Calculated properties

r2SCAN+rVV10 run on rhombohedral NaInS2 (R-3m) finished: density = 4.06 g/cm³, formation energy ΔEcp relative to the most competing phases = -81 meV/atom, cohesion energy = 3.60 eV atom⁻¹
r2SCAN+rVV10 run on rhombohedral Ta8Ru (R-3) finished: ΔHf = -0.14 eV atom⁻¹
r2SCAN meta-GGA run on rhombohedral Ta3C (R-3m), single sulfur impurity atom finished: enthalpy of solution of S substituting for C = -0.41 eV, C-site substitutional solution enthalpy of S at solute saturation = 1.84 eV, S_C defect relaxation volume ΔV_rel = 8.7 Å^3
r2SCAN meta-GGA run on cubic Fe10AlB3 (Fm-3m) finished: shear modulus G = 83 GPa, Young modulus = 216 GPa